Calculated properties

With PBEsol, we obtain for Nb4Ta3Mo2 (P-3m1, trigonal) (at the lattice parameters of Nb4W3Mo2) a lowest optical phonon at the zone centre (negative if imaginary) of 92.30 cm⁻¹. Calculations on ordered PbSi1.5Ge1.5 (Cm, monoclinic) with LDA yield a bulk modulus of 64 GPa. With r²SCAN, we obtain for Ac2SeSBr2 (P-4m2) a lattice constant a of 5.196 Å, a lattice constant c of 7.409 Å, a density of 6.018 g/cm³, a mean distance to the nearest neighbour of 3.142 Å, a shortest distance from Br to its first shell of neighbours of 3.376 Å and a longest distance from Br to its first shell of neighbours of 3.705 Å. With PBEsol, we obtain for ZnZrO3 (R3c, rhombohedral) an elastic constant C33 of 228.1 GPa, an elastic constant C44 of 68.36 GPa, a Poisson's ratio (Hill average) of 0.323, a longitudinal speed of sound in a polycrystal of 6.708 km/s, a transverse speed of sound in a polycrystal of 3.428 km/s and an elastic Debye temperature of 505.5 K. Calculations on ordered Cs1.5Na0.5WO4 (P-3m1, trigonal) with PET-OMAD-S (machine-learned potential) yield a shear modulus (Hill average) of 11.87 GPa, a Young's modulus (Hill average) of 30.68 GPa, an elastic constant C11 of 41.73 GPa, an elastic constant C12 of 19.67 GPa, an elastic constant C13 of 7.75 GPa and an elastic constant C33 of 68.81 GPa. Calculations on GaAl3BAs5 (R3m) (on the lattice of InAl3BAs5) with evGW@r2SCAN yield a computed band gap of 1.09 eV. Calculations on Zr6Sn2O (Fm-3m, cubic) with PBEsol yield a computed band gap of 0.00 eV. Calculations on HfAu4Zn (Cmmm) with HSE03 yield a density of states within about 0.2 eV of the Fermi level of 0.294 states/eV per atom.